DFT results

Calculations on P on Si's site in α-quartz SiO2 (P3221) (charge 0, spin 1/2, about C2 symmetry, nucleus: P with 4 O at 1.59 to 1.67 Å, part of the defect and with the most spin) with HSE (remark: this charge is never the stable one; the isotropic part lacks core polarization) yield an eigenvalue of A(³¹P) closest to zero of 2984 MHz, a ³¹P hyperfine parameter Ayy (principal value of intermediate magnitude) of 3024 MHz and a ³¹P principal hyperfine coupling constant (largest in magnitude) of 3417 MHz. With optB88-vdW//rev-vdW-DF2, we obtain for O3 on Cu(111) (remark: the same calculation in rev-vdW-DF2 missed its lab check on binding energies; some starts fell apart, so it may be short-lived) a Gibbs free energy change on adsorption (harmonic) at 200 °C and 10 Pa of -1.30 eV, a Gibbs free energy change on adsorption (harmonic) at 300 °C and 10 Pa of -1.05 eV and a Gibbs free energy change on adsorption (harmonic) at 400 °C and 10 Pa of -0.80 eV. With r²SCAN-D4/SMD//B3LYP-D4, we obtain for the aqueous cleavage of the Si-O bond of Si(OSiH3)2(OH)-OSiH3 (a cluster model of SiO2) by water (helped by acetic acid) (with 3 extra explicit water molecules and 1 M etchant, via an associative route) (remark: this method missed its lab check; the change with temperature is unreliable) a log10 of the Eyring rate constant per bond (s⁻¹) at 80 °C and 1 M etchant of 0.5. With HISS, we obtain for an oxygen vacancy close to the Si(001)–SiO2 interface in structural model 2 (5.0 Å into the amorphous SiO2 from interface 1, total charge +1, reaction: Si-H-Si → Si-Si + H on a nearby anion) (remark: one path at one site in one model; the products have a lower arrangement; not checked against measurements) a reverse barrier of 1.37 eV and an EFS − EIS of 1.30 eV. With r²SCAN + T-matrix and Boltzmann transport, we obtain for a Nb atom occupying a Mg lattice site in B1 magnesium monoxide (charge state 0, 3 unpaired spins, defect concentration 1e20 cm⁻³) (remark: this method missed its lab check; leaves out scattering by the defect's spin or reorientation) an average phonon-defect scattering rate at 2 THz due to the mass difference only of 1.0 ns⁻¹, an average phonon-defect scattering rate at 3 THz due to the mass difference only of 9.5 ns⁻¹, an average phonon-defect scattering rate at 4 THz due to the mass difference only of 100 ns⁻¹, an average phonon-defect scattering rate at 6 THz due to the mass difference only of 100 ns⁻¹, an average phonon-defect scattering rate at 8 THz due to the mass difference only of 31 ns⁻¹ and an average phonon-defect scattering rate at 12 THz due to the mass difference only of 20 ns⁻¹. Calculations on OH adlayer on the Ni/Si-terminated NiSi(111) surface (cell cross-section 1.16 nm^2) with optB88-vdW//rev-vdW-DF2 (remark: not checked against measurements) yield a ΔEf per adsorbate at 0.9 nm^-2 vs. H2O(g) and H2(g), mean of -1.45 eV, a ΔEf per adsorbate at 3.5 nm^-2 vs. H2O(g) and H2(g), mean of -1.41 eV, a ΔEf per adsorbate at 5.2 nm^-2 vs. H2O(g) and H2(g), mean of -1.34 eV, a ΔEf per adsorbate at 6.9 nm^-2 vs. H2O(g) and H2(g), mean of -1.28 eV, a ΔEf per adsorbate at 8.6 nm^-2 vs. H2O(g) and H2(g), mean of -1.20 eV and a ΔEf per adsorbate at 10.4 nm^-2 vs. H2O(g) and H2(g), mean of -1.11 eV. With scalar-relativistic ωB97M-V, we obtain for a two-atom system of uncharged In and Pt in free space (lowest-energy electronic solution found, vs. two non-interacting atoms) (remark: not checked against measurements) an interaction energy at a separation of 0.4 Å of 8376.8 eV, an interaction energy at a separation of 0.45 Å of 5824.1 eV, an interaction energy at a separation of 0.5 Å of 4181.8 eV, an interaction energy at a separation of 0.6 Å of 2312.1 eV, an interaction energy at a separation of 0.7 Å of 1329.0 eV and an interaction energy at a separation of 0.8 Å of 783.2 eV. Calculations on the gas-phase dissociation SbMe2(NHMe)⁺ → SbMe(NHMe) + CH3⁺ with ωB97M-V//ωB97X-D3(BJ) (remark: not checked against measurements) yield a 0 K dissociation energy of 4.61 eV. Calculations on Zn_Co in CoSi(100) (Co/Si-terminated, site depth 0.9 Å) (Zn moves off-site on relaxation) with rev-vdW-DF2 yield a h_Zn above the clean-surface top atomic plane of 0.58 angstrom, an off-centre displacement of the zinc atom of 1.44 angstrom, a shortest d(Zn–Si) of 2.41 angstrom, a shortest d(Zn–Co) of 2.58 angstrom, a Bader charge on Zn of 0.20 e and a greatest distance moved by a host atom of 0.25 angstrom. Calculations on a Ru atom occupying an Al lattice site in ordered Sc0.125Al0.875N (Cm) (ordered compound, not a random alloy, Wyckoff site 2a, 4 × N at d_avg = 1.91 Å) with r²SCAN (remark: this charge state isn't settled) yield a Bader charge of the Ru atom in charge state -1 of 0.79 e. Calculations on wurtzite Al0.67Sc0.33N alloyed with In at 16.7% of the cation sites (unstressed, disorder represented by a single Al24Sc16In8N48 quasirandom cell) with LDA (remark: not checked against measurements) yield a lattice constant a of 3.303 angstrom and a lattice constant c of 5.077 angstrom. With r²SCAN, we obtain for an O atom (bonded to 2 In and 2 Zn; 2.84 Å from the defect) at an O vacancy holding one H (charge +1; as H on metal; the missing O was bonded to 1 In and 3 Zn; nearest metals Zn at 1.9 Å, In at 1.9 Å, Zn at 2.0 Å, Zn at 3.1 Å and Zn at 3.2 Å) in reduced-density amorphous InGaZnO4 (ρ = 4.75 g cm⁻³) (remark: not checked against measurements; a learned potential made the glass; without the cell's charged background, about 0.2 eV higher per unit of positive charge; with the core hole its sign may differ) an initial-state O 1s core-level shift (CLS) from the mean O binding energy in the defect-free film of -0.07 eV and an initial-state ΔBE(O 1s) vs. the same atom without the defect of 0.08 eV. With HSE, we obtain for V_C near the 4H-SiC/SiO2 interface, SiO2 on both polar faces (in 4H-SiC, 1.3 Å from Si-face SiO2/4H-SiC(0001) interface 1, site coordinated by 4 Si) (remark: one site in one model; a metastable level; this method missed its lab check; includes rebonding) a Franck–Condon level for -1 → -2 above the valence band top of 4H-SiC of 3.43 eV, an E(q = -2, geometry of q = -1) − E(q = -2, relaxed geometry) of 0.72 eV, a Franck–Condon level for -2 → -1 above the valence band top of 4H-SiC of 1.99 eV, an E(q = -1, geometry of q = -2) − E(q = -1, relaxed geometry) of 0.72 eV and a ΔQ = (Σ mi ΔR_i²)^½ between charge states -1 and -2 of 2.9 amu^½ Å. Calculations on Hf in place of one Co atom 4.0 Å below the ferromagnetic Co(0001) surface with rev-vdW-DF2 (remark: this method missed its lab check on pure metals) yield an energy to replace one cobalt atom with hafnium, using solid hafnium and ferromagnetic solid cobalt as reservoirs of -0.03 eV. With LAK, we obtain for RuB2 (Pmmn) (r2SCAN structure, axes a < c < b) a ρλ along the a axis at constant λ of 27.6 ×10⁻¹⁶ Ω m², a resistivity–mean free path product for transport along b, constant-λ approximation of 13.3 ×10⁻¹⁶ Ω m², a ρ₀λ product along c (constant mean free path approximation) of 24.3 ×10⁻¹⁶ Ω m² and a ratio λ/⟨σ⟩ of mean free path to direction-averaged conductivity (constant λ) of 19.6 ×10⁻¹⁶ Ω m². With HSE, we obtain for a vacancy on the Al sublattice in α-aluminum(III) oxide (lowest-energy configuration for each charge state) (remark: not checked against measurements) a (-1/-2) charge transition level above the VBM of 1.63 eV, a d(ET − EV)/dp, -1/-2 level of 4 meV/GPa and a d(EC − ET)/dp, -1/-2 level of 48 meV/GPa. Calculations on a full inhibitor layer of butanethiol (bound by BuSH + OH* → C4H9S* + H2O) on disordered RuO2 layer on Ru(0001), with 3.8 OH per nm² (a model of ruthenium's native oxide) (1.57 nm² cell, 3.8 molecules per nm²) with r²SCAN+rVV10 (remark: its electronic state is in doubt; one patch of a glass that a learned potential made; sensitive to the site) yield an electron work function of 4.12 eV. With B3LYP-D4/C-PCM, we obtain for the second transition state in the aqueous cleavage of the Si-Si bond of SiF-Si under the dimer of a nine-atom cage cut from Si(100) and capped with H (a cluster model of silicon) by OH⁻ (3 further explicit waters, etchant at 1 mol/L, associative path; at this point: Si-Si breaks) a Si-Si bond distance (bond to the leaving group) of 3.440 angstrom and an imag. freq. (abs. value) of 79 cm^-1. With harmonic transition-state theory on RPBE//rev-vdW-DF2, we obtain for the reaction Rh(MeCp)* + O* → Rh(cyclo[C(CH2)CHCHCHCH])* + OH* on Rh(111) (remark: the barrier may be too low, as DFT didn't follow the whole path) a log10 of the forward rate coefficient in s⁻¹ per surface site at 200 °C, for unit coverages of the reactants of 0.9, a log10 of the forward rate coefficient in s⁻¹ per surface site at 300 °C, for unit coverages of the reactants of 2.9, a log10 of the forward rate coefficient in s⁻¹ per surface site at 400 °C, for unit coverages of the reactants of 4.3 and a log10 of the reverse rate constant in s⁻¹ at 300 °C, per site at unit coverages of 11.5. Calculations on gaseous RhHI2 with ωB97M(2)//PBE0-D3(BJ) (remark: a ground state's spin is unsure) yield a singlet–triplet splitting, ET − ES of 24.2 kJ mol⁻¹. Calculations on gaseous Ir(EtCp)(CO)2 with PBE0-D3(BJ) yield an electric dipole moment of 4.15 D, an E_HOMO of -5.92 eV, a calculated ε_LUMO − ε_HOMO of 5.21 eV, a ZPVE of 415.8 kJ mol⁻¹, a S° at T = 298 K of 467 J/(mol K) and a calculated harmonic wavenumber of the strongest IR absorption band of 2069 cm^-1. With ωB97X-D3(BJ), we obtain for gaseous CHFBr2⁻ (doublet, in loosely held pieces, anion of: dibromofluoromethane) a Hirshfeld ρs(H) of 0.04, a Hirshfeld ρs(F) of 0.12, a lowest Hirshfeld spin population (Nα − Nβ) on one Br atom of 0.01 and a maximum Hirshfeld spin population on a single Br atom of 0.14. With one-shot HSE06 on r²SCAN+rVV10 orbitals and geometries, we obtain for an unsupported (0001) nanosheet of 3 cation layers taken from the wurtzite polymorph of ZnO (P6_3mc) (2×2 lateral cell of 36 Å², positive face decorated with OH⁻ and negative face with H⁺, 2 per face per cell) (remark: not checked against measurements; rough, as the bare film leaves this phase) an E_ads per charge pair put on the faces of the bare film by taking up H2O (negative if favourable) of -1.058 eV. With transition-state theory on HSE06-D3(BJ)//r²SCAN+rVV10, we obtain for the reaction SiH4(g) → SiH3* + H* (dissociative adsorption) at the two atoms of one dimer (bare As and bare As) on clean GaAs(001)-c(4×4)β surface (middle dimer of the dimer group, 1.28 nm² slab cell) (remark: r2SCAN+rVV10 missed its lab check on barriers) a log10 of the reaction rate per free site in s⁻¹ from the gas at 1 Torr and 400 °C of -6.4, a log10 of the reaction rate per free site in s⁻¹ from the gas at 1 Torr and 550 °C of -4.6, a log10 of the reaction rate per free site in s⁻¹ from the gas at 1 Torr and 700 °C of -3.3, a log k (base 10, s⁻¹) referenced to the adsorbed state, T = 400 °C of -0.2, a log k (base 10, s⁻¹) referenced to the adsorbed state, T = 550 °C of 2.0 and a log k (base 10, s⁻¹) referenced to the adsorbed state, T = 700 °C of 3.5. Calculations on Au2ScAl (Fm-3m) with PBEsol + Boltzmann transport with electron-phonon scattering (remark: the same calculation in r2SCAN missed its lab check on Hall coefficients for a constant mean free path; the phonons aren't converged) yield an ordinary low-field Hall coefficient RH at 295 K (negative for electrons) of 0.750 ×10⁻¹⁰ m³/C and a phonon-limited Hall mobility μH at 295 K of 1.9 cm2/V·s. Calculations on an O atom (bonded to 3 In; 3.94 Å from the defect) at an O vacancy (charge 0; the missing O was bonded to 4 In; nearest metals In at 1.7 Å, In at 1.9 Å, In at 2.4 Å, In at 2.7 Å and In at 3.6 Å) in non-crystalline In–Ga–Zn oxide with [In]:[Ga]:[Zn] = 2:1:1 with r²SCAN (remark: not checked against measurements; a learned potential made the glass; with the core hole its sign may differ) yield an initial-state O 1s core-level shift (CLS) from the mean O binding energy in the defect-free film of -0.20 eV and an initial-state ΔBE(O 1s) vs. the same atom without the defect of 0.15 eV. With HSE, we obtain for an Ag atom occupying a Ti lattice site in rutile titanium(IV) oxide (spin-polarized, total moment 1 μB at charge state -2 and 0 μB at charge state -3) (remark: depends on the cell's size; the host also self-traps holes; such energies were too low in their lab check) a vertical optical emission energy, defect to valence band, charge -3 before capture of 1.00 eV and an E_opt (vertical), hole photoionization to the valence band from charge -2 of 2.64 eV. Calculations on the gas-phase ion-pair formation e⁻ + GaF3(PMe3) → GaF2(PMe3)⁺ + F⁻ + e⁻ with B2GP-PLYP-D3(BJ)//ωB97X-D3(BJ) (remark: not checked against measurements) yield a 0 K thermochemical limit for the reaction of 8.44 eV. With LC-ωPBE-D3(BJ)/SMD//B3LYP-D4, we obtain for the conversion of Si(CH3)3(OSi(OH)3) and NH2OH into Si(CH3)3(ONH2) and Si(OH)4 in water (undissociated species, c = 1 mol/L, pure H2O as implicit solvent only) (remark: checked against only a few measurements) a free-energy change ΔG from reactants to products at 25 °C of 19.8 kJ mol⁻¹. Calculations on the reaction [AgCl(H2O)3] ⇌ [AgCl(OH)]⁻ + 2 H2O + H⁺ in aqueous solution with r²SCAN-D4/SMD//B3LYP-D4 with 12 explicit outer waters (remark: the same calculation in ωB97M-V/SMD missed its lab check; the method's mean absolute error on like measurements is 2.6 log units) yield a pKa value at 25 °C of 7.8. Calculations on Ar hopping between interstitial positions in molybdenum (Im-3m) (p(Ar) = 1 bar, dilute-solution approximation, compound formation neglected) with PBEsol + harmonic transition-state theory on rescaled r²SCAN geometries and vibrations (remark: not checked against measurements) yield a common logarithm of the permeability coefficient in atoms per metre per second at 100 °C of -152.4, a common logarithm of the permeability coefficient in atoms per metre per second at 400 °C of -77.8 and a common logarithm of the permeability coefficient in atoms per metre per second at 800 °C of -43.1. Calculations on HfCp2Me2 adsorbed on Si(100)-(2×1), with one Cl on each dimer atom (associative (non-dissociative) adsorption at 0.85 nm⁻²) with r²SCAN+rVV10 (remark: at best metastable, as a reacted form is lower in r2SCAN+rVV10) yield an energy cost of deforming the surface to its adsorbed geometry of 0.00 eV, a deformation energy of the adsorbate of 0.02 eV, an adsorbate-surface interaction energy E_int at the adsorbed geometry of -0.52 eV and an Ec^nl contribution to E_ads of -0.40 eV.